| crystal | space group | system | theory | remark | result | lab value |
|---|---|---|---|---|---|---|
| LiMnPO4 (lithium manganese phosphate) | I-4, No. 82 | (100) surface plane, 4.8 Å film | LDA | - | electron affinity 2.88 eV | - |
| MnNiP | P-62m, No. 189 | point defect V_P⁰ (next to 3 Mn and 6 Ni), 27-atom cell | GGA-PBEsol | - | density of states within about 0.4 eV of the Fermi level 0.629 states/eV per atom; spin polarisation near the Fermi level -39.84 %; net spin moment of the cell 24.24 μB; largest spin moment on one atom 3.039 μB | - |
| IrNiGe2 | Pmn21 | - | PET-OMat-S (machine-learned potential) | - | energy of formation -0.32 eV/atom | - |
| AlPb3 | Pm-3m, No. 221 | - | LAK | - | shear modulus (Hill average) 6.67 GPa; Young's modulus (Hill average) 18.78 GPa; highest zone-centre vibration of the computed cell 60.46 cm⁻¹; Poisson's ratio (Hill average) 0.408; longitudinal speed of sound in a polycrystal 2.231 km/s; transverse speed of sound in a polycrystal 0.878 km/s | - |
| tetragonal hafnia(100) surface | - | 8.8 Å film | PBE0@PBE | - | electron affinity 0.95 eV | HfO2 (phase not stated): electron affinity = 2.5 eV |
| VSiC2 | P3m1 | - | GGA-PBE | - | density of states within about 0.2 eV of the Fermi level 0.406 states/eV per atom | - |
| KO | P-62m | - | GGA-PBE | - | calculated widest gap near the Fermi level 2.163 eV; calculated gap between filled and empty levels 2.163 eV | - |
| Li3GaAl2O6(100) surface | C2/m, No. 12 | 8.7 Å film | PBE0@PBE | - | electron affinity 1.88 eV | - |
| SiGe3C4 | - | nanosheet | revTPSS | doubtful: it includes the strain energy of another functional's geometry | energy of mixing from SiC and GeC as such sheets 2.497 meV/atom | - |
| IrPtGe2 | Pmn21 | - | GGA-PBEsol | - | calculated band gap 0.00 eV | - |
| InS (indium monosulfide) | - | point defect P_S in a sheet, 12.5% P | GGA-PBEsol | - | largest spin moment on one atom 0.174 μB | - |
| Al5GaN6(10-10) surface | P31m, No. 157 | 9.4 Å film | GGA-PBEsol | - | electron affinity 3.07 eV | - |